DFT results

Formula	Symmetry	Theory	States at the Fermi level per eV per atom of its element (Pd 4d)	States at the Fermi level per eV per atom of its element (P 3p)
MgPd3P	P21/c	r2SCAN	0.33	0.66